{"compound": "Hf3WAl8", "space_group": "R3m", "system": "Sn substituting for Al (site 2 of 4), 1 in 32", "method": "PET-MAD-S 1.6 (machine-learned potential)", "energy of substitution [eV]": 1.61}